Computed values

Crystal; Symmetry; Functional; Remark; Magnetic moment [μ_B/atom]
Be₃SiPS₂Cl₃; Fmm2; r²SCAN+rVV10; -; 0.00
Ni₁₆Mo₆Si₇; Fm3̄m; DFT (r2SCAN); -; 0.00
Ir₂SnTe₂S; P2₁/c; r²SCAN+rVV10; -; 0.00
CuSr₂SF₃; P4/nmm; DFT (r2SCAN); -; 0.00
Mn3GaN; Cmcm; DFT (r2SCAN); -; 0.58
W₃NiCs₂O₁₂; R32; r²SCAN+U; -; 0.00
Ti3SnO8; P2; DFT (r2SCAN); -; 0.00
W₂BiSe₃SBr₂Cl; P1̄; DFT (r2SCAN); -; 0.00
AlPtCoMn; P4/nmm; DFT (r2SCAN); -; 1.25
SnSiO₄; I4₁/amd; DFT (r2SCAN); -; 0.00
Ru₈Y₃CsGe₄Si₂As₂; P4/mmm; DFT (r2SCAN); -; 0.00
ScWMn2; Fm-3m; DFT (PBEsol); -; 0.15
Ir₄BiPb₃O₁₄; C2/m; DFT (r2SCAN); the magnetic order is undecided; 0.03
AlGaAgRbS₄; C2/c; r²SCANh; -; 0.00
Ge₃SiO₈; P4̄; DFT (r2SCAN); -; 0.00
Nb₄ErSe₈; P6₃/mmc; r²SCAN+rVV10; "4f moments left out; the magnetic order is undecided"; 0.04
PaBiK₂O₆; Pm3̄m; DFT (r2SCAN); -; 0.00
K4Mn15Se21; C2/m; DFT (r2SCAN); the magnetic order is undecided; 1.68
Bi₇TbLa₇IO₃₂; P1; DFT (r2SCAN); 4f moments left out; 0.00
Cd₃Pt₅; I4/mmm; DFT (r2SCAN); -; 0.00
PtPdCd₂Sm₄O₁₂; R3; DFT (r2SCAN); 4f moments left out; 0.00
Cu16Cd8ThSi7Te32; P-42m; HSEsol; -; 0.00
Mg₂TeSe; P6₃/mmc; r²SCAN+rVV10; -; 0.00
lanthanum sulfochloride; P2₁/c; r²SCAN+rVV10; -; 0.00